## Rb₃Rh₂I₉ (R-3c, No. 167), (01-12)-oriented surface
band alignment (HSE06, as a correction to r2SCAN+rVV10) results
remark: about 0.7 eV less on a face of like energy
HSE06 minimum band offset relative to rutile TiO₂: -2.06 eV
hole barrier height from rutile TiO₂ (HSE06): -2.06 eV